r2SCAN molecular dynamics run on H-terminated Si(111) (initially one H per surface Si) with 2.6 H atoms per nm² replaced by I, recoil ejection of I from the surface, kick along the outward normal to the I atom, which has 1 I-Si bond to the surface and is outermost, 1.15 nm² cell at 0 K, one trajectory after a recoil of 4.287 eV finished: rise in potential energy 20.59 fs into the simulation = 0.62 eV, rise in potential energy 44.79 fs into the simulation = 1.50 eV, rise in potential energy 73.39 fs into the simulation = 2.47 eV, rise in potential energy 108.59 fs into the simulation = 3.31 eV, rise in potential energy 159.19 fs into the simulation = 3.30 eV
r2SCAN molecular dynamics run on fluorinated monoclinic HfO2(001), with 7.6 bridging F per nm², then modified (O replaced by 2 F: 5.7 per nm²), recoil ejection of HfF from the surface, kick along the outward normal to the group HfF as a whole, which has 2 Hf-O and 5 Hf-F bonds to the surface and whose Hf lies 1.61 Å below the highest atom, 1.06 nm² cell at 0 K, one trajectory after a recoil of 7.658 eV (remark: may be off, as the trajectory didn't conserve energy well) finished: rise in potential energy 242.04 fs into the simulation = 4.89 eV, rise in potential energy 308.03 fs into the simulation = 4.70 eV